Simulation summary

With DFT (r2SCAN), we obtain for C₅HfTaTi₂V (Cm) a shear modulus of 205 GPa and a tensile modulus of 490 GPa.

Calculations on La3NTe (P63/mmc) with r2SCAN+rVV10 yield a shear modulus of 27 GPa and a tensile modulus of 72 GPa.

With r2SCAN+U, we obtain for FeAlGe2O7 (P-1) a shear modulus of 117 GPa and a tensile modulus of 299 GPa.

With DFT (r2SCAN), we obtain for C₂Hf₃N₃Ti₃ (P1) a shear modulus of 154 GPa and a tensile modulus of 376 GPa.